ZrAgGe₂O₇ (space group C2)
functional: r²SCAN
electrons per atom (filled shells, Ge 4p): 0.9
band centre from the valence band top (filled shells, Ge 4p): -4.29 eV
electrons per atom (filled shells, O 2p): 5.0
band centre from the valence band top (filled shells, O 2p): -2.60 eV

La₃N₂I₃ (space group Cmcm)
functional: r²SCAN+rVV10
electrons per atom (filled shells, La 5d): 1.6
band centre from the valence band top (filled shells, La 5d): -1.91 eV
electrons per atom (filled shells, La 4f): 0.2
band centre from the valence band top (filled shells, La 4f): -0.90 eV
electrons per atom (filled shells, N 2p): 3.9
band centre from the valence band top (filled shells, N 2p): -0.84 eV

Ni₆Ti₅Zr (space group Cmmm)
functional: r²SCAN
electrons per atom (filled shells, Zr 4d): 3.2
band centre from the Fermi level (filled shells, Zr 4d): -2.32 eV
electrons per atom (filled shells, Ti 3d): 2.9
band centre from the Fermi level (filled shells, Ti 3d): -2.23 eV
electrons per atom (filled shells, Ni 3d): 8.8
band centre from the Fermi level (filled shells, Ni 3d): -2.46 eV

AgKH₂ (space group I4̄2d)
functional: r²SCAN
electrons per atom (filled shells, K 3p): 6.0
band centre from the valence band top (filled shells, K 3p): -14.70 eV
electrons per atom (filled shells, Ag 4d): 9.8
band centre from the valence band top (filled shells, Ag 4d): -4.04 eV
electrons per atom (filled shells, H 1s): 1.5
band centre from the valence band top (filled shells, H 1s): -3.68 eV

Ni2PdPt8 (space group C2/m)
functional: r²SCAN
electrons per atom (filled shells, Ni 3d): 8.6
band centre from the Fermi level (filled shells, Ni 3d): -2.27 eV
electrons per atom (filled shells, Pd 4d): 9.2
band centre from the Fermi level (filled shells, Pd 4d): -2.85 eV
electrons per atom (filled shells, Pt 5d): 9.0
band centre from the Fermi level (filled shells, Pt 5d): -3.43 eV

C₃₈H₃₀Cl₂O₂P₂Ru (space group P1̄)
functional: r²SCAN+rVV10
electrons per atom (filled shells, Ru 4d): 7.1
band centre from the valence band top (filled shells, Ru 4d): -2.37 eV
electrons per atom (filled shells, H 1s): 0.7
band centre from the valence band top (filled shells, H 1s): -6.01 eV
electrons per atom (filled shells, C 2p): 2.8
band centre from the valence band top (filled shells, C 2p): -4.89 eV

RbFr₂F₃ (space group Immm)
functional: r²SCAN
electrons per atom (filled shells, Rb 4p): 6.0
band centre from the valence band top (filled shells, Rb 4p): -7.98 eV
electrons per atom (filled shells, F 2p): 5.8
band centre from the valence band top (filled shells, F 2p): -0.61 eV

Cu8GaGe2 (space group Immm)
functional: r²SCAN
electrons per atom (filled shells, Ge 4s): 1.6
band centre from the Fermi level (filled shells, Ge 4s): -9.44 eV
electrons per atom (filled shells, Ge 4p): 3.5
band centre from the Fermi level (filled shells, Ge 4p): -4.16 eV

RuSi (space group Pnma)
functional: r²SCAN
electrons per atom (filled shells, Ru 4d): 7.5
band centre from the Fermi level (filled shells, Ru 4d): -2.72 eV
electrons per atom (filled shells, Si 3p): 2.6
band centre from the Fermi level (filled shells, Si 3p): -4.05 eV

Sn₂UF₈ (space group C2/m)
functional: r²SCAN+rVV10
electrons per atom (filled shells, U 6d): 1.1
band centre from the valence band top (filled shells, U 6d): -6.51 eV
electrons per atom (filled shells, U 5f): 2.7
band centre from the valence band top (filled shells, U 5f): -1.17 eV
electrons per atom (filled shells, Sn 5s): 1.8
band centre from the valence band top (filled shells, Sn 5s): -4.55 eV

C₁₀H₁₃N₅O₄ (space group P2₁)
functional: r²SCAN+rVV10
electrons per atom (filled shells, N 2p): 3.6
band centre from the valence band top (filled shells, N 2p): -4.58 eV

AuPdSr (space group C2/m)
functional: r²SCAN
electrons per atom (filled shells, Pd 4d): 9.6
band centre from the Fermi level (filled shells, Pd 4d): -2.19 eV
electrons per atom (filled shells, Au 5d): 9.8
band centre from the Fermi level (filled shells, Au 5d): -4.33 eV

AuVNb₂N (space group P4/mmm)
functional: r²SCAN
electrons per atom (filled shells, Nb 4d): 4.1
band centre from the Fermi level (filled shells, Nb 4d): -2.82 eV
electrons per atom (filled shells, V 3d): 3.7
band centre from the Fermi level (filled shells, V 3d): -2.21 eV
electrons per atom (filled shells, Au 5d): 9.5
band centre from the Fermi level (filled shells, Au 5d): -5.46 eV

Sn₂RhLa₃ (space group Pnma)
functional: r²SCAN
electrons per atom (filled shells, Sn 5s): 1.3
band centre from the Fermi level (filled shells, Sn 5s): -7.14 eV
electrons per atom (filled shells, Sn 5p): 2.9
band centre from the Fermi level (filled shells, Sn 5p): -1.72 eV

monoclinic V₂O₃
functional: r²SCAN+U
electrons per atom (filled shells, V 3d): 3.1
band centre from the valence band top (filled shells, V 3d): -2.47 eV
electrons per atom (filled shells, O 2p): 5.0
band centre from the valence band top (filled shells, O 2p): -4.62 eV

Be₂Na₆O₅ (space group P4₂/mnm)
functional: r²SCAN
electrons per atom (filled shells, O 2p): 5.2
band centre from the valence band top (filled shells, O 2p): -1.58 eV